Calculated properties

Zr2VCo2Cu (space group P-1, No. 2) by DFT (r2SCAN) → density 7.926 g/cm³, mean distance to the nearest neighbour 2.550 Å
Fe5Co2Ni (space group R3m, No. 160) by PET-OMat-S (machine-learned potential) → elastic constant C44 64.02 GPa, Poisson's ratio (Hill average) 0.312, longitudinal speed of sound in a polycrystal 5.730 km/s, transverse speed of sound in a polycrystal 2.992 km/s, elastic Debye temperature 442.5 K
Ir2PtAl3 (space group Cmmm, No. 65) by r2SCAN+rVV10 → formation energy -0.99 eV/atom
Zn2GaGe (space group Pmma) by hybrid DFT (HSE06) (remark: doubtful: it includes the strain energy of another functional's geometry) → formation energy 0.16 eV/atom
CsCl-type SrO, 15 GPa by r2SCANh → calculated band gap 4.05 eV [measured: SrO (Fm-3m) at ambient pressure: band gap 5.8 eV]
V5Si (space group Cmmm, No. 65), -1% equibiaxial strain in (001) by DFT (r2SCAN) → density of states within about 0.2 eV of the Fermi level 0.883 states/eV per atom, energy relative to the unstrained cell 2.209 meV/atom, mean in-plane stress, positive in tension -2.318 GPa
ordered In0.75Al0.25P0.5As0.5 (space group P3m1, No. 156) by PET-MAD-S 1.6 (machine-learned potential) → shear modulus (Hill average) 30.78 GPa, Young's modulus (Hill average) 79.55 GPa, elastic constant C11 105.9 GPa, elastic constant C12 48.04 GPa, elastic constant C13 33.37 GPa, elastic constant C33 133.0 GPa
C3H9ClSi (space group P2_1/m, No. 11), +1% equibiaxial strain in (100) by rVV10 → calculated smallest direct gap 5.592 eV